First-principles data

LDA run on ordered HgS0.25Se0.75 in Pmmm (remark: doubtful) finished: electronic DOS in a window of about ±0.2 eV centered on the Fermi energy = 0.451 states/eV per atom
optB88-vdW run on AuCd4 in I4/mmm finished: electronic DOS in a window of about ±0.2 eV centered on the Fermi energy = 0.316 states/eV per atom